DFT results

We ran WC on Ta3Te (space group Pm-3n) and found that its electronic density of states near the Fermi level (within about 0.4 eV) is 0.520 states/eV per atom.
We ran HSE12 on A15 PtV3 and found that its electronic density of states near the Fermi level (within about 0.4 eV) is 0.676 states/eV per atom.
We ran r²SCAN+D3(BJ) on Ti2I5Br (space group Amm2) (remark: doubtful: it includes the strain energy of another functional's geometry) and found that its heat of formation is -1.28 eV per atom.
We ran MS1 on ZnFe2Si (space group P4/mmm) (remark: doubtful: it includes the strain energy of another functional's geometry) and found that its heat of formation is -0.04 eV per atom.
When a 2D sheet of In2SeS (bilayer, one layer rotated by 180°, S directly above Se) is calculated with rev-vdW-DF2 (remark: doubtful), the valence band maximum below the vacuum level is 5.89 eV.
When SnNb2SiAs2 (space group P-4m2) (superlattice with a 1 + 1 repeat) is calculated with r2SCAN, the mean atomic volume is 18.0 Å^3/atom.
We ran r²SCAN+SOC on HgAg3Mg2 (space group P-3m1) (remark: doubtful: it includes the strain energy of another functional's geometry) and found that its heat of formation is -0.15 eV per atom.
When Zn2Eu2SiGe (space group P-6m2) (superlattice with a 1 + 1 repeat) is calculated with MACE-MPA-0 (machine-learned potential), the mean atomic volume is 22.6 Å^3/atom.
When Ce2Se2BrCl (space group P-4m2) (superlattice with a 1 + 1 repeat) is calculated with SevenNet-l3i5 (machine-learned potential), the heat of formation is -1.86 eV per atom.
When Zr8TeSe2S (space group Cm) (1 + 1 superlattice) is calculated with r2SCAN, the mean interatomic distance between sulfur and its 6 nearest neighbouring atoms is 2.705 angstrom and the mean interatomic distance between tellurium and its 6 nearest neighbouring atoms is 2.890 angstrom.
When VTaBi2O8 (space group I-4m2) (superlattice with a 1 + 1 repeat) is calculated with HSE06, the mean atomic volume is 15.0 Å^3/atom.
We ran PET-OMat-S+D3(BJ) (machine-learned potential) on Cd2HgMgSe4 (space group I-4) (superlattice with a 1 + 1 repeat) and found that its Debye temperature (elastic) is 175.0 K.
We ran HSE06 on SnAlAu (space group P4_2/mmc) (superlattice with a 1 + 1 repeat) and found that its computed bandgap is 0.00 eV.
We ran HSEsol on a 2D sheet of Ge2SeTe (bilayer, parallel stacking, Se over Ge) and found that its computed bandgap is 0.00 eV.
When TaNbPd6 (space group Pmm2) (1 + 1 superlattice) is calculated with MACE-MPA-0 (machine-learned potential), the incompressibility is 191 GPa.
We ran PBEsol on SrY2Se2S2 (space group P2/m) (3 + 3 superlattice) and found that its mean atomic volume is 27.9 Å^3/atom.
We ran MGGAC on WVLa2N4 (space group P4/mmm) (superlattice with a 1 + 1 repeat) and found that its electronic density of states near the Fermi level (within about 0.4 eV) is 0.346 states/eV per atom.
When Hf2ScAs (space group Cmcm) is calculated with HSE06, the mean atomic volume is 20.6 Å^3/atom.
When Al2Pt2LaAg (space group P-3m1) is calculated with HSE06, the electronic density of states near the Fermi level (within about 0.4 eV) is 0.408 states/eV per atom.
When Cu2AgI4 (space group P-42m) is calculated with rSCAN, the electronic density of states near the Fermi level (within about 0.4 eV) is 0.776 states/eV per atom.
We ran SevenNet-0 (machine-learned potential) on NiZrGe (space group Pnma) and found that its mean atomic volume is 15.9 Å^3/atom.
We ran WC on Co2Ru2MoNb (space group P-6m2) (superlattice with a 1 + 1 repeat) and found that its computed bandgap is 0.00 eV.
When a 2D sheet of AlGaSeS (parallel bilayer, Se-on-Se stacking) is calculated with HSE06+D3, the computed minimum direct band gap is 2.942 eV and the interlayer binding energy of the bilayer is 0.183 J/m^2.
We ran rev-vdW-DF2 on NiCoMn2 (space group Cmmm) and found that its net magnetization is 0.62 μ_B/atom.
When NiRhSrSb2 (space group P4/nmm) is calculated with r2SCAN, the electronic density of states near the Fermi level (within about 0.4 eV) is 0.587 states/eV per atom.
When AgCuRu2Mg4 (space group P4/mmm) (superlattice with a 3 + 3 repeat) is calculated with rMS-RPBEl (remark: doubtful: it includes the strain energy of another functional's geometry), the heat of formation is 0.01 eV per atom.
We ran RPA@r²SCAN on AlB2-type MgB2 (space group P6/mmm) and found that its heat of formation is -0.18 eV per atom. As measured, it has a formation enthalpy of -13.3 kcal/mol (298 K).
When SnPd4Ca2GeSi2 (space group P4mm) (superlattice with a 1 + 1 repeat) is calculated with HISS, the computed bandgap is 0.00 eV.
When Al2Ti2PtRh2 (space group P2_1/m) (superlattice with a 2 + 2 repeat) is calculated with r²SCAN-L (remark: doubtful: it includes the strain energy of another functional's geometry), the heat of formation is -0.80 eV per atom.
We ran MS0 on FeNi4 (space group I4/m) (remark: doubtful: it includes the strain energy of another functional's geometry) and found that its heat of formation is -0.05 eV per atom.
When Ag4Au2PtNi (space group Pc) (superlattice with a 2 + 2 repeat) is calculated with EAM (force field), the G_VRH is 38.42 GPa, the Young's modulus (Voigt–Reuss–Hill average) is 104.8 GPa, the Voigt-Reuss-Hill Poisson ratio ν_VRH is 0.364, the aggregate compressional wave velocity VP is 3.570 km/s, the shear sound speed (polycrystalline) is 1.652 km/s and the Debye temperature (elastic) is 220.2 K.
When Ir2CoSi2 (space group P-3m1) is calculated with PBEsol, the mean atomic volume is 13.1 Å^3/atom.